According to r2SCAN+rVV10, monoclinic GaVSe3 (space group P2_1/m, monoclinic) has an electrons per atom (filled shells, Ga 4s) of 1.1, a band centre from the valence band top (filled shells, Ga 4s) of -7.46 eV, an electrons per atom (filled shells, Ga 4p) of 1.7, an electrons per atom (filled shells, V 3d) of 3.7, a band centre from the valence band top (filled shells, V 3d) of -1.54 eV and an electrons per atom (filled shells, Se 4p) of 4.5. At the r²SCAN level, orthorhombic Y5ScPd6 (space group Immm, orthorhombic) shows an electrons per atom (filled shells, Y 4d) of 2.0, a band centre from the Fermi level (filled shells, Y 4d) of -2.49 eV, an electrons per atom (filled shells, Sc 3d) of 1.6, a band centre from the Fermi level (filled shells, Sc 3d) of -2.26 eV, an electrons per atom (filled shells, Pd 4d) of 9.3 and a band centre from the Fermi level (filled shells, Pd 4d) of -3.48 eV. At the r²SCAN level, Tl2Zr3OF12 (space group R-3m) shows an electrons per atom (filled shells, Tl 6s) of 1.9, a band centre from the valence band top (filled shells, Tl 6s) of -1.64 eV, an electrons per atom (filled shells, Tl 6p) of 0.3, a band centre from the valence band top (filled shells, Tl 6p) of -3.61 eV, an electrons per atom (filled shells, Zr 4d) of 1.5 and a band centre from the valence band top (filled shells, Zr 4d) of -4.53 eV. According to r²SCAN, orthorhombic Cu2PdSn (space group Pmmn, orthorhombic) has an electrons per atom (filled shells, Cu 3d) of 9.8, a band centre from the Fermi level (filled shells, Cu 3d) of -3.08 eV, an electrons per atom (filled shells, Pd 4d) of 9.4, a band centre from the Fermi level (filled shells, Pd 4d) of -3.42 eV, an electrons per atom (filled shells, Sn 5s) of 1.5 and a band centre from the Fermi level (filled shells, Sn 5s) of -8.17 eV. At the r2SCAN+U level, triclinic MgFe11O18 (space group P1, triclinic) shows an electrons per atom (filled shells, Fe 3d) of 5.7, a band centre from the valence band top (filled shells, Fe 3d) of -5.62 eV, an electrons per atom (filled shells, O 2p) of 5.2 and a band centre from the valence band top (filled shells, O 2p) of -2.98 eV. At the r²SCAN level, trigonal Bi2InO6 (space group P321, trigonal) shows an electrons per atom (filled shells, Bi 6s) of 1.2, a band centre from the Fermi level (filled shells, Bi 6s) of -9.50 eV, an electrons per atom (filled shells, Bi 6p) of 1.1, a band centre from the Fermi level (filled shells, Bi 6p) of -4.82 eV, an electrons per atom (filled shells, In 5s) of 0.5 and a band centre from the Fermi level (filled shells, In 5s) of -5.72 eV. At the r²SCAN level, monoclinic LaNb7O12 (space group P2_1/c, monoclinic) shows an electrons per atom (filled shells, La 5d) of 1.0, a band centre from the valence band top (filled shells, La 5d) of -5.50 eV, an electrons per atom (filled shells, La 4f) of 0.2, a band centre from the valence band top (filled shells, La 4f) of -4.23 eV, an electrons per atom (filled shells, Nb 4d) of 3.2 and a band centre from the valence band top (filled shells, Nb 4d) of -3.47 eV. According to r²SCAN, tetragonal La8Si5As (space group I-4, tetragonal) has an electrons per atom (filled shells, As 4s) of 1.5, a band centre from the Fermi level (filled shells, As 4s) of -10.57 eV, an electrons per atom (filled shells, As 4p) of 3.8 and a band centre from the Fermi level (filled shells, As 4p) of -2.70 eV. According to r²SCAN, rhombohedral CuAu4Al2 (space group R-3m, rhombohedral) has an electrons per atom (filled shells, Cu 3d) of 9.8, a band centre from the Fermi level (filled shells, Cu 3d) of -2.92 eV, an electrons per atom (filled shells, Au 5d) of 9.7, a band centre from the Fermi level (filled shells, Au 5d) of -5.30 eV, an electrons per atom (filled shells, Al 3p) of 2.6 and a band centre from the Fermi level (filled shells, Al 3p) of -4.30 eV. According to r²SCAN, tetragonal Ta4Nb5Pd (space group P4/mmm, tetragonal) has an electrons per atom (filled shells, Ta 5d) of 4.0, a band centre from the Fermi level (filled shells, Ta 5d) of -1.72 eV, an electrons per atom (filled shells, Nb 4d) of 4.3, a band centre from the Fermi level (filled shells, Nb 4d) of -1.88 eV, an electrons per atom (filled shells, Pd 4d) of 9.1 and a band centre from the Fermi level (filled shells, Pd 4d) of -3.97 eV. According to r²SCAN, tetragonal ordered YCu2Ge1.5Si0.5 (space group P-4m2, tetragonal) has an electrons per atom (filled shells, Ge 4p) of 3.3, a band centre from the Fermi level (filled shells, Ge 4p) of -3.46 eV, an electrons per atom (filled shells, Si 3p) of 3.0 and a band centre from the Fermi level (filled shells, Si 3p) of -3.93 eV. At the r²SCAN level, orthorhombic SrCu2GaAl2 (space group Cmcm, orthorhombic) shows an electrons per atom (filled shells, Cu 3d) of 9.7, a band centre from the Fermi level (filled shells, Cu 3d) of -3.79 eV, an electrons per atom (filled shells, Ga 4s) of 1.1, a band centre from the Fermi level (filled shells, Ga 4s) of -7.14 eV, an electrons per atom (filled shells, Ga 4p) of 2.7 and a band centre from the Fermi level (filled shells, Ga 4p) of -3.44 eV.